Calculated properties

[ωB97M-V/SMD//B3LYP-D4 with no outer waters] aqueous [WCl6]⁻, octahedral, doublet (remark: a structure keeps a stray imaginary mode): lowest Wiberg bond order from W to Cl = 0.78, highest Wiberg bond order from W to Cl = 0.80